Simulation summary

Task: estimate the EAM (force field) result for cubic zirconium trialuminide.
Answer: energy of mixing from Zr and Al in the Fm-3m structure 83.21 meV/atom

Task: estimate the EAM (force field) result for ZrAl (space group P4/mmm, #123) (remark: doubtful: the cell and its end members may not have kept one structure).
Answer: energy of mixing from Zr and Al in the Fm-3m structure 63.07 meV/atom